DFT results

## SnPb3CGe3 (space group P3m1)
SCAN results
average DOS within approximately ±0.2 eV of the Fermi level: 0.254 states/eV per atom

## tetragonal Ta₃W₂Ru (space group P4/mmm)
HSEsol results
average DOS within approximately ±0.2 eV of the Fermi level: 0.357 states/eV per atom

## tetragonal RhPdZnAl (space group P4mm)
r2SCAN+D3(BJ)-ATM results
average DOS within approximately ±0.2 eV of the Fermi level: 0.285 states/eV per atom
avg. Fermi velocity v_F: 6.332 10⁵ m/s
orientationally averaged unscreened plasma frequency: 5.525 eV
intraband plasma frequency ω_p (E ∥ ab): 5.897 eV
ρ_0λ averaged over transport directions: 13.81 10⁻¹⁶ Ω m²
basal-plane ρλ: 11.85 10⁻¹⁶ Ω m²

## cubic perovskite CaNbO₃ (space group Pm3̄m)
r²SCAN results
average DOS within approximately ±0.2 eV of the Fermi level: 0.239 states/eV per atom
isotropic shear modulus μ (Hill approximation): 70.05 GPa
polycrystalline Young's modulus (Hill): 187.5 GPa
elastic tensor component C11: 386.1 GPa
elastic tensor component C12: 97.30 GPa
elastic tensor component C44: 41.16 GPa